Simulation summary

Compound, System, Functional, Remark, Share of the conduction band minimum on layer 5 from the bottom [%], Share of the conduction band minimum on layer 6 from the bottom [%]
6-layer WSe2 stacked AbA BcB CaC BcB AbA BcB from bottom to top, "sites lettered from the bottom, anions in capitals", rev-vdW-DF2 with spin-orbit coupling, not checked against measurements, 33, 11